[EAM (force field)] Mo2 Ta1 (space group Fmmm, #69): volume = 16 Å³ per atom
[PBE+D3(BJ)] Al2 B2 N3 P1 (space group Imm2, #44): volume = 12 Å³ per atom
[MACE-MPA-0 (machine-learned potential)] Ba1 O6 Pb1 Ti2 (space group I4mm, #107): volume = 14 Å³ per atom
[SevenNet-l3i5 (machine-learned potential)] As2 Cr1 Mn1 (space group Pmc21, #26): volume = 15 Å³ per atom